Computed values

AgCuAl2Se4 in Pmm2, #25
functional: PBEsol
remark: doubtful: it relaxed to a cell whose proportions differ from the given one's by over 8%
total-energy difference E − E(ordered I-42m): -0.300 meV atom⁻¹

Ag2CdSiTe4 in Ama2, #40
functional: LDA
remark: doubtful: it includes the strain energy of another functional's geometry
total-energy difference E − E(ordered I-42m): 78.68 meV atom⁻¹

NaMg2InSe4 in Aem2, #39
functional: r2SCANh
remark: doubtful: it includes the strain energy of another functional's geometry
total-energy difference E − E(ordered I-42m): 23.14 meV atom⁻¹

Li2HgSiSe4 in Ama2, #40
functional: SCAN+rVV10
remark: doubtful: it includes the strain energy of another functional's geometry
total-energy difference E − E(ordered I-42m): 6.135 meV atom⁻¹

Mg2AgAlS4 in Ama2, #40
functional: SCAN0
remark: doubtful: it includes the strain energy of another functional's geometry
total-energy difference E − E(ordered I-42m): 40.15 meV atom⁻¹

MgGa2Te4 in Ama2, #40
functional: BLYP+D3(BJ)
remark: doubtful: it includes the strain energy of another functional's geometry
total-energy difference E − E(ordered I-42m): 15.71 meV atom⁻¹

AgNaIn2Te4 in Amm2, #38
functional: PBEsol
total-energy difference E − E(ordered I-42m): 8.172 meV atom⁻¹

Cu2MgCl4 in Ama2, #40
functional: HSE06
remark: doubtful: it includes the strain energy of another functional's geometry
total-energy difference E − E(ordered I-42m): 18.63 meV atom⁻¹

Zn4S2SeTe in C2, #5
functional: PBEsol
remark: doubtful: it relaxed to a cell whose proportions differ from the given one's by over 8%
total-energy difference E − E(ordered I-42m): -11.49 meV atom⁻¹

Ni3GeSe4 in Pmm2, #25
functional: HSE06
remark: doubtful: it includes the strain energy of another functional's geometry
total-energy difference E − E(ordered I-42m): 33.04 meV atom⁻¹

Be2CuScTe4 in C2
functional: HSE06
total-energy difference E − E(ordered I-42m): -13.99 meV atom⁻¹

Cu2GaAlSe4 in Ama2, #40
functional: LDA
remark: doubtful: it includes the strain energy of another functional's geometry
total-energy difference E − E(ordered I-42m): 29.08 meV atom⁻¹

LiNaAl2Se4 in Pmm2, #25
functional: LAK
remark: doubtful: it includes the strain energy of another functional's geometry
total-energy difference E − E(ordered I-42m): -1.493 meV atom⁻¹

AgCu2GaTe4 in Amm2, #38
functional: PET-OMat-S (machine-learned potential)
total-energy difference E − E(ordered I-42m): 5.488 meV atom⁻¹

CuGa2Te4 in C2, #5
functional: LDA
remark: doubtful: it includes the strain energy of another functional's geometry
total-energy difference E − E(ordered I-42m): -5.357 meV atom⁻¹

In4AsSb3 in Pc
functional: PBEsol
total-energy difference E − E(ordered I-42m): 1.866 meV atom⁻¹